DFT results

ordered Sn<sub>0.5</sub>Ge<sub>0.5</sub> in P6<sub>3</sub>mc by GFN1-xTB (tight binding) => total energy with respect to the I-4m2 structure 155.8 meV atom⁻¹
zinc-blende Si<sub>0.5</sub>Ge<sub>0.5</sub> in F-43m by PBE => total energy with respect to the I-4m2 structure -295.8 meV atom⁻¹